First-principles data

Calculations on Hg3Te3SO12 in P-1 with r²SCAN+rVV10 yield a per-atom electron population of the occupied S(3p) states of 1.2, a mean energy of the filled sulfur 3p states measured from the valence band edge of -6.35 eV, a per-atom electron population of the occupied O(2p) states of 5.0 and a mean energy of the filled oxygen 2p states measured from the valence band edge of -2.97 eV. Calculations on La2InGe2 in Pbam with r²SCAN yield a per-atom electron population of the occupied In(5p) states of 1.8, an occupied In 5p band center relative to the Fermi level of -2.09 eV, a per-atom electron population of the occupied Ge(4s) states of 1.3, an occupied Ge 4s band center relative to the Fermi level of -8.47 eV, a per-atom electron population of the occupied Ge(4p) states of 2.7 and an occupied Ge 4p band center relative to the Fermi level of -2.60 eV.